Computed values

- tetragonal Rb2NpO4 in I4/mmm: PBE V/N 19 Å^3/atom